Simulation summary

α-cristobalite SiO₂(101) with 4.9 Q³ silanols/nm², surface O atom (bonded to Si, and to Zr of the adsorbate; 0.4 Å below the adsorbate-free surface's top heavy atom) beside the adsorbed product of the step Zr-O-H* + HfCl4 → Zr-O-HfCl3* + HCl (earlier: ZrCl4 binds at O-H and loses Cl as HCl, then H2O replaces the grafted group's Cl with OH, releasing HCl (three times)), surface coverage 0.61 nm⁻² by r2SCAN+rVV10 (remark: the product may have lower forms) => r(O-Si) 1.62 Å, surface–adsorbate O–Zr bond length 1.94 Å